Computed values

Crystal	System	Functional	Magnetic moment within the AlH's atomic spheres (at 10.19 fs) [μB]	Magnetic moment within the AlH's atomic spheres (at 21.2 fs) [μB]	Magnetic moment within the AlH's atomic spheres (at 33.24 fs) [μB]	Magnetic moment within the AlH's atomic spheres (at 46.35 fs) [μB]	Magnetic moment within the AlH's atomic spheres (at 61.75 fs) [μB]	Magnetic moment within the AlH's atomic spheres (at 85.95 fs) [μB]
clean Al(111) surface after addition of 3.6 H/nm²	recoil ejection of AlH from the surface, one run with AlH recoiling as a unit at an initial 3.645 eV along the outward normal, bound to the surface by 6 Al–Al bonds, its Al starting 1.61 Å below the uppermost atom, 0.83 nm² supercell at 0 K	r2SCAN molecular dynamics	0.00	0.00	0.00	0.00	0.00	0.00